First-principles data

We ran B3LYP-D4/C-PCM with 12 explicit outer waters on the uncharged aqueous species [Ru(NO$_{3}$)(OH)$_{3}$(H$_{2}$O)$_{2}$] (octahedral, triplet, ligand bound by 1 O; ligand, in any protonation state: nitrate) and found that its mean bond length from Ru to the ligand's O is 2.126 Å, its mean bond length from Ru to hydroxide is 1.919 Å, its mean bond length from Ru to water is 2.102 Å, its number of hydrogen bonds donated to the outer waters is 6 and its number of hydrogen bonds accepted from the outer waters is 6.